DFT results

compound & system & theory & remark & result \\
\hline
OH-covered Cu$_2$O(100) (5.6 bridging OH per nm²), a model for native Cu oxide & reaction C4H12NOSi* + H* → C4H13NOSi at a full inhibitor layer of bis(dimethylamino)dimethylsilane (bound by SiMe2(NMe2)2 + H* → SiC4H12N* + C2H7N; 1.4 per nm²), lateral cell area: 1.43 nm² & r2SCAN+rVV10 & the saddle may be that of another motion & transition-state Bader charge of the reacting H atom 0.62 e \\
model SiOCH: methylated a-SiO$_2$, 2.8 Si-CH$_3$ nm⁻², 1.4 OH nm⁻² & reaction O-H* + APTES → O-Si(OEt)2(C3H8N)* + EtOH (APTES = (3-aminopropyl)triethoxysilane), lateral cell area: 1.45 nm² & r2SCAN+rVV10 & one patch of a glass that a learned potential made; the slab may have a lower form & transition-state Bader charge of the reacting H atom 0.64 e; transition-state Bader charge of the reacting Si atom 3.20 e \\
H-covered (0001) surface of 4H-SiC & reaction SiCl2(g) + H* → SiHCl2* (insertion in a surface bond) at a surface Si atom, 0.98 nm² slab cell & r2SCAN+rVV10 & - & transition-state Bader charge of the reacting H atom -0.77 e \\
β-Si$_3$N$_4$(0001) with 6.0 OH/nm² and 6.0 NH/nm² & reaction O-H* + Ru(EtCp)2 → O-Ru(EtCp)* + EtCpH (Ru(EtCp)2 = bis(ethylcyclopentadienyl)ruthenium), lateral cell area: 1.50 nm² & r2SCAN+rVV10 & the slab has a lower form & transition-state Bader charge of the reacting H atom 0.12 e; transition-state Bader charge of the reacting Ru atom 0.78 e \\
TiN(111) with a full monolayer of O at the next-layer N lattice sites and 1/3 ML H bonded to O & reaction O-H* + MoO2Br2 → O-MoOBr2(OH)*, lateral cell area: 0.93 nm² & r2SCAN+rVV10 & - & transition-state Bader charge of the reacting H atom 0.66 e; transition-state Bader charge of the reacting Mo atom 2.22 e \\
amorphous TiO2 with 4.1 OH per nm² & reaction O-H* + HfI4 → O-HfI3* + HI, 1.46 nm² cell & r2SCAN+rVV10 & one patch of a glass that a learned potential made & transition-state Bader charge of the reacting H atom 0.20 e; transition-state Bader charge of the reacting Hf atom 2.29 e; transition-state Bader charge of the reacting I atom -0.18 e \\
aminated (001) facet of monoclinic HfO$_2$ with bridge sites occupied by NH$_2$ at 3.8 groups/nm² and OH at 3.8 groups/nm² & reaction NH2* + aniline → NHPh* + NH3, lateral cell area: 1.06 nm² & r2SCAN+rVV10 & the slab has a lower form & transition-state Bader charge of the reacting H atom 0.48 e \\
otherwise hydrogen-covered (0001) face of GaN subjected to −1.5% strain parallel to the surface & reaction CH3* + H* → CH4(g) (recombinative desorption) at two neighbouring top atoms (Ga-CH3 and Ga-H), H-covered to 0.75 monolayer, 1.02 nm² periodic surface cell & r2SCAN+rVV10 & - & transition-state Bader charge of the reacting H atom 0.09 e; transition-state Bader charge of the reacting C atom -0.42 e \\
hydroxylated ZrO$_2$($\bar{1}$11) in the monoclinic phase, with 4.5 bridging OH/nm² & reaction C4H12NOSi* + H* → C4H13NOSi at a full inhibitor layer of bis(dimethylamino)dimethylsilane (bound by SiMe2(NMe2)2 + H* → SiC4H12N* + C2H7N; 2.3 per nm²), lateral cell area: 1.33 nm² & r2SCAN+rVV10 & - & transition-state Bader charge of the reacting H atom 0.65 e; transition-state Bader charge of the reacting N atom -1.48 e \\
amorphous Al$_2$O$_3$ surface bearing 7.2 OH groups per nm² & reaction [C6H5N]H* + Hf(NMe2)4 → [C6H5N]Hf(NMe2)3* + HNMe2 (Hf(NMe2)4 = tetrakis(dimethylamido)hafnium) at a full inhibitor layer of aniline (bound by aniline + OH* → C6H6N* + H2O; 4.5 per nm²), less one molecule per cell,, lateral cell area: 1.11 nm² & r2SCAN+rVV10 & one patch of a glass that a learned potential made; the slab has a lower form & transition-state Bader charge of the reacting H atom 0.45 e; transition-state Bader charge of the reacting Hf atom 2.43 e \\
wz-CoO(0001) with 5.7 bridging OH nm⁻², as a model of the native oxide on cobalt & reaction O-H* + Ru(EtCp)2 → O-Ru(EtCp)* + EtCpH (Ru(EtCp)2 = bis(ethylcyclopentadienyl)ruthenium) at a full inhibitor layer of aniline (bound by aniline + OH* → C6H6N* + H2O; 3.6 per nm²), lateral cell area: 1.40 nm² & r2SCAN+rVV10 & an unconfirmed saddle; other bonds change too & transition-state Bader charge of the reacting H atom 0.41 e; transition-state Bader charge of the reacting Ru atom 0.85 e; transition-state Bader charge of the reacting C atom -0.21 e \\
pristine W(110) & reaction C4H10O3P* + H2O → BuPO3H2 + OH* at a full inhibitor layer of butylphosphonic acid (bound by BuPO3H2 → PC4H10O3* + ½ H2; 5.4 per nm²), lateral cell area: 1.48 nm² & r2SCAN+rVV10 & - & transition-state Bader charge of the reacting H atom 0.65 e \\
bare Mo(110) & reaction [C6H5N]H* + Mo(NMe2)4 → [C6H5N]Mo(NMe2)3* + HNMe2 (Mo(NMe2)4 = tetrakis(dimethylamido)molybdenum) at a full inhibitor layer of aniline (bound by aniline → C6H6N* + ½ H2; 2.6 per nm²), less one molecule per cell,, 1.54 nm² cell & r2SCAN+rVV10 & an unconfirmed saddle & transition-state Bader charge of the reacting H atom 0.48 e; transition-state Bader charge of the reacting Mo atom 1.86 e \\